Calculated properties

free-standing (111) slab of polar orthorhombic (Pca21) ZrO2 with 5 cation layers, polar axis c, in-plane lattice relaxed, with areas as cut, with 1 × (OH⁻ added on the positive face and H⁺ added on the negative face) per 46 Å² cell by PBEsol on r2SCAN+rVV10 geometries (remark: not checked against measurements) -> E_surf (mean of both faces, relative to the crystal and free H2O at 0 K) 0.84 J m-2, excess energy over the bulk monoclinic (P21/c) polymorph and free H2O molecules at 0 K 293.7 meV per cation, E_rel of the parent crystal (reference: bulk monoclinic P21/c) 52.3 meV per cation, total-energy change per pair of compensating surface charges, relative to the bare film, with H2O consumed (negative if favored) -2.301 eV
unsupported 8-cation-layer HfO2 (110) slab cleaved from the monoclinic P21/c phase, surface oxygen replaced by fluorine (2 F per O), 1 O exchanged per side per 38 Å² by r2SCAN+rVV10 (remark: not checked against measurements) -> E_surf (mean of both faces, relative to the crystal and free HF and H2O at 0 K) 0.64 J m-2, formation energy relative to bulk monoclinic P21/c and gas-phase HF and H2O at 0 K 189.2 meV per cation, reaction energy relative to the bare film per O replaced by 2 F, consuming HF and releasing H2O (negative if favorable) -2.979 eV, abs. face-to-face vacuum-level offset 0.00 eV, ΔIP vs. bare film (bulk VBM reference, mean of both surfaces) 2.29 eV